{"formula": "weberite-type La3TaO7", "xc": "r²SCANh", "calculated smallest direct band-gap energy Eg,dir [eV]": 4.98, "volumetric mass density [g/cm^3]": 7.17, "formation energy ΔEcp relative to the most competing phases [meV per atom]": -53, "experimental value": "band gap 4.6 eV (orthorhombic weberite)"}
{"formula": "tetragonal Cs2CuInCl6", "sg": "P4/mmm, #123", "xc": "hybrid DFT (HSE06)", "calculated smallest direct band-gap energy Eg,dir [eV]": 1.16}
{"formula": "orthorhombic Li2Fe3VO8", "sg": "Imm2, #44", "xc": "hybrid DFT (HSE06)", "calculated smallest direct band-gap energy Eg,dir [eV]": 3.20, "volumetric mass density [g/cm^3]": 4.21, "formation energy ΔEcp relative to the most competing phases [meV per atom]": 64}
{"formula": "orthorhombic MnVF4", "sg": "Cmmm, #65", "xc": "r²SCAN+U", "calculated smallest direct band-gap energy Eg,dir [eV]": 2.21}
{"formula": "double perovskite K2NaAlH6", "xc": "hybrid DFT (HSE06)", "calculated smallest direct band-gap energy Eg,dir [eV]": 3.96}
{"formula": "BaSnS3", "sg": "Pnma", "xc": "HSEsol", "calculated smallest direct band-gap energy Eg,dir [eV]": 1.92, "calculated fundamental gap including spin–orbit effects [eV]": 1.66, "volumetric mass density [g/cm^3]": 4.91, "formation energy ΔEcp relative to the most competing phases [meV per atom]": -5, "experimental value": "BaSnS3 (monoclinic): density 4.14 g/cm³ (experimental)"}
{"formula": "Zn(OH)2·H2O", "sg": "Pc", "xc": "hybrid DFT (HSE06)", "calculated smallest direct band-gap energy Eg,dir [eV]": 4.84}
{"formula": "AcMg3P3", "sg": "P63/mmc", "xc": "hybrid DFT (HSE06)", "calculated smallest direct band-gap energy Eg,dir [eV]": 1.90}
{"formula": "tetragonal BaMn5Sb4", "sg": "I-4m2, #119", "xc": "r²SCAN+rVV10", "calculated smallest direct band-gap energy Eg,dir [eV]": 0.51}
{"formula": "Tl2Pt3Se4", "sg": "Immm", "xc": "hybrid DFT (HSE06)", "calculated smallest direct band-gap energy Eg,dir [eV]": 1.32}
{"formula": "orthorhombic Ba2HOCl", "sg": "Cmme, #67", "xc": "hybrid DFT (HSE06)", "calculated smallest direct band-gap energy Eg,dir [eV]": 4.92}
{"formula": "monoclinic Ba2NdBiO6", "sg": "P21/c, #14", "xc": "DFT (r2SCAN)", "remark": "4f levels left out", "calculated smallest direct band-gap energy Eg,dir [eV]": 2.67}
{"formula": "orthorhombic CsGeCl3", "sg": "Ama2, #40", "xc": "HSEsol", "calculated smallest direct band-gap energy Eg,dir [eV]": 4.75, "volumetric mass density [g/cm^3]": 3.01, "formation energy ΔEcp relative to the most competing phases [meV per atom]": 7, "experimental value": "CsGeCl3 (hexagonal): density 3.15 g/cm³ (298 K)"}
{"formula": "tetragonal Tl2AgAsS4", "sg": "I-42m, #121", "xc": "hybrid DFT (HSE06)", "calculated smallest direct band-gap energy Eg,dir [eV]": 1.63}
{"formula": "monoclinic LiMgCl3", "sg": "C2/m, #12", "xc": "r²SCAN0", "calculated smallest direct band-gap energy Eg,dir [eV]": 8.35, "volumetric mass density [g/cm^3]": 2.25, "formation energy ΔEcp relative to the most competing phases [meV per atom]": 22}
{"formula": "β-MgCl2", "sg": "P-3m1", "xc": "hybrid DFT (HSE06)", "calculated smallest direct band-gap energy Eg,dir [eV]": 6.86, "experimental value": "MgCl2 (R-3m): band gap 9.2 eV"}
{"formula": "tetragonal Li3VS4", "sg": "I-42m, #121", "xc": "hybrid DFT (HSE06)", "calculated smallest direct band-gap energy Eg,dir [eV]": 2.80}
{"formula": "tetragonal ordered BaHf0.5Ti0.5O3", "sg": "P4mm, #99", "xc": "hybrid DFT (HSE06)", "calculated smallest direct band-gap energy Eg,dir [eV]": 4.09}
{"formula": "LiErO2", "sg": "I4/mcm", "xc": "hybrid DFT (HSE06)", "remark": "4f levels left out", "calculated smallest direct band-gap energy Eg,dir [eV]": 2.79}
{"formula": "monoclinic K2Be(SO4)2", "sg": "C2, #5", "xc": "hybrid DFT (HSE06)", "calculated smallest direct band-gap energy Eg,dir [eV]": 7.40, "volumetric mass density [g/cm^3]": 2.42, "formation energy ΔEcp relative to the most competing phases [meV per atom]": 0}
{"formula": "monoclinic B2F4", "sg": "P21/c, #14", "xc": "hybrid DFT (HSE06)", "calculated smallest direct band-gap energy Eg,dir [eV]": 6.79}
{"formula": "Li2FeBr4", "sg": "Cmmm", "xc": "r²SCAN+U", "calculated smallest direct band-gap energy Eg,dir [eV]": 3.44}
{"formula": "monoclinic FrLu2BiSe6", "sg": "Cm, #8", "xc": "HSE06+D3", "calculated smallest direct band-gap energy Eg,dir [eV]": 2.18, "volumetric mass density [g/cm^3]": 7.22, "formation energy ΔEcp relative to the most competing phases [meV per atom]": 52}
{"formula": "tetragonal Li5InTe4", "sg": "I-42m, #121", "xc": "HSEsol", "calculated smallest direct band-gap energy Eg,dir [eV]": 2.27, "volumetric mass density [g/cm^3]": 4.10}